Computed values

Crystal  Space group  Case  Functional  Volume [Å³ per atom]
ordered Ta0.625Nb0.375  P4/mmm  +1.5% biaxial strain in the (001) plane  r2SCAN meta-GGA  18.3
MgSe3Sr2  Immm  -  PET-OMat-S (machine-learned potential)  27.9
BaMn2NdO5  P4/mmm  -  r2SCAN meta-GGA  13.5
AlB5N3P3  Cm  -  PET-OMAD-S (machine-learned potential)  9.3